Simulation summary

formula; symmetry; system; theory; remark; result
the gas-phase dissociative ionization e⁻ + NH → N + H⁺ + 2 e⁻; -; -; PBE0-D3(BJ)//ωB97X-D3(BJ); not checked against measurements; thermochemical threshold energy at 0 K 17.11 eV
Si0.5Ge0.5(100), with OH on each dimer's Si and H on its Ge, on alternate sides of the row; -; etch step (*Ge)2(*GeH)Si(OH) + HF(g) + HF(g) → (*Ge)2(*GeH)SiF + HF(g) + H2O(g) (HF replacing OH, with a second HF as the proton's relay), at the Si that starts bonded to O at 1.66, Ge at 2.39, Ge at 2.39 and Ge at 2.46 Å, whose 1.66 Å bond breaks, 1.22 nm² cell; HSE06-D3(BJ)//r2SCAN+rVV10 with a ωB97M-V cluster correction; "r2SCAN+rVV10 missed its lab check on barriers; one random arrangement of the alloy"; "activation barrier (from the adsorbed state) 0.88 eV; transition-state energy (relative to the separated reactants) -0.19 eV; reverse barrier (from the adsorbed products) 1.03 eV; overall barrier (largest rise from any state to a later one, desorption included) 0.88 eV"
FeSi-type RuSi; -; Cr in an interstitial position, each chemical potential set to the energy per atom of the pure element; rev-vdW-DF2 with HSE06 band edges; "an unsure finite-size correction; a lower state may be missing; not checked against measurements"; "formation energy with Fermi level in mid gap 5.07 eV; most stable charge with Fermi level in mid gap 2 e"
gas-phase reaction Mo(nPr)Cl5 → MoCl5 + nPr; -; -; ωB97M-V//PBE0-D3(BJ); unsure, as CCSD(T) disagrees; "bond dissociation enthalpy at 298 K 59.0 kJ/mol; Gibbs energy of reaction at 298 K and 1 bar -2 kJ/mol; Gibbs energy of reaction at 500 K and 1 bar -42 kJ/mol; Gibbs energy of reaction at 700 K and 1 bar -82 kJ/mol"
non-crystalline In–Ga–Zn oxide with [In]:[Ga]:[Zn] = 1:3:6; -; "11 O atoms (those within 4 Å of the defect) at an O vacancy holding one H (charge +1; as H on metal; the missing O was bonded to 1 Ga and 3 Zn; nearest metals Ga at 1.7 Å, Zn at 2.1 Å, Zn at 2.4 Å, Zn at 2.8 Å and Zn at 3.3 Å)"; r²SCAN; "not checked against measurements; a learned potential made the glass; without the cell's charged background, about 0.2 eV higher per unit of positive charge"; mean initial-state O 1s binding-energy shift (relative to the same atoms without the defect) 0.15 eV
α-Al2O3; -; K at the Al position, off-centre K configuration, q = -2, n_def = 1 × 10^20 cm^-3, phonon–electron scattering omitted, directional avg.; PBEsol (partly with r2SCAN force constants) + T-matrix and Boltzmann transport; "the same calculation in r2SCAN missed its lab check on dopants that give free carriers; the defect's scattering is probably a little low"; "reduction of the lattice thermal conductivity at 300 K 25 %; added thermal resistivity at 300 K 8.9 m K/kW"
elementary step SiH3F* + * → SiH2F* + H* on Ir(211); -; -; harmonic transition-state theory on RPBE//rev-vdW-DF2; "a pose with a barely broken bond is lower; it probably has a faster way to split; no saddle was found on the path"; log10 of the backward rate constant in s⁻¹ (300 °C, per site at unit coverages) -1.7
dried a-SiO2 slab with a free OH coverage of 1.4 nm⁻² and strained Si exposed at the surface; -; O atom (bonded to S, and to Si of the surface) of intact adsorbed MeSO3H, surface concentration Γ = 0.69 nm⁻²; PBEsol ΔSCF on r2SCAN+rVV10 geometries; "its lab check passed, but had no case like this; one small patch, and a learned potential made the glass; the surface is metastable, as it has a lower form; at best metastable, as a reacted form is lower"; "core-level O 1s binding energy (from the vacuum level of the adsorbate-free surface, calibrated to one measured line) 539.69 eV; core-level O 1s binding-energy shift (relative to the substrate's own line) 1.52 eV"
gaseous Co(OAc)2; -; name: bis(acetato)cobalt; ωB97M-V//ωB97X-D3(BJ); not checked against measurements; "adiabatic ionization energy 8.85 eV; vertical electron affinity 0.23 eV; adiabatic electron affinity (the anion is rearranged) 1.04 eV; anion vertical detachment energy (the anion is rearranged) 2.34 eV"
antipolar Pbca phase of HfO2 with 3.12% C substitution on the cation sublattice; -; 0 GPa, Hf31CO64 quasirandom supercell, single configuration; HSE06 on r2SCAN+rVV10 geometries; not checked against measurements; "highest filled level relative to the polar Pca21 phase's (aligned at the anions) 0.02 eV; lowest empty level relative to the polar Pca21 phase's (aligned at the anions) -0.07 eV"
clean AlN(10-10) surface; -; C atom (bonded to 3 H and In) of intact adsorbed InMe3, surface concentration Γ = 1.08 nm⁻²; r2SCAN on r2SCAN+rVV10 geometries; "partly dissociated, with a bond stretched by over 18%; at best metastable, as a reacted form is lower"; "Bader charge of C (ground state) -0.38 e; Bader charge of C (with the core hole, counting its charge) -1.19 e; adsorbate's gain of Bader electrons with the core hole (which overstates the charge transfer) 0.26"
amorphous WO3 with 4.1 OH per nm² (a model of tungsten's native oxide); -; inhibitor layer of butanethiol (bound by BuSH + OH* → C4H9S* + H2O), 1.46 nm² cell; rev-vdW-DF2//r2SCAN+rVV10; "r2SCAN+rVV10 missed its lab check on layers' densities and losses; one patch of a glass that a learned potential made; this layer may not form"; "reaction energy per added molecule (from 0 to 0.7 per nm²) -0.10 eV; reaction energy per added molecule (from 0.7 to 1.4 per nm²) -0.06 eV; reaction energy per added molecule (from 1.4 to 2 per nm²) 0.07 eV; reaction energy per added molecule (from 2 to 2.7 per nm²) 0.27 eV; reaction energy per added molecule (from 2.7 to 3.4 per nm²) 0.30 eV"
β-Si3N4; P63/m; Os on Si's site, net spin 1 μB at charge -1 and 0 μB at charge -2, in a metastable form at charge -1; HSE; "one charge is never the lowest (negative U); the spin is unsure; such barriers missed their lab check, and real ones can be far lower"; Marcus capture barrier (hole capture at charge -2) 0.47 eV
orthorhombic Pca2_1 HfO2 with La and Si on 6.25% and 3.12% of the cation sites and compensating V_O on 1.56% of the O sites; -; 0 GPa, Hf29La2SiO63 quasirandom supercell, single configuration; LDA; "not checked against measurements; a more distorted form of the stress-free polar phase is lower"; "Hill bulk modulus 222 GPa; Hill shear modulus 99 GPa"
Al2O3 on In-terminated InAs(001); -; mean line of the regular In atoms inside the InAs in a stack; HSE06 ΔSCF; one small model of the interface; difference of the In 3d binding energy from that of gaseous InCl3 (the solid's counted from the valence band maximum of InAs, and the gas's from the vacuum level) -9.49 eV
4H-CSi; -; Mn at the Si position, 4H polytype, charge 0, spin 3/2, on the hexagonal site of Si, about C3v symmetry, nucleus: Mn with 4 C at 1.96 to 2.00 Å, part of the defect and with the most spin; HSE; may be spin-contaminated; "net spin on the atom (in its Voronoi cell) 3.383 electrons; net s spin on the atom (in its PAW sphere) 0.027 electrons; net p spin on the atom (in its PAW sphere) 0.012 electrons; net d spin on the atom (in its PAW sphere) 3.245 electrons"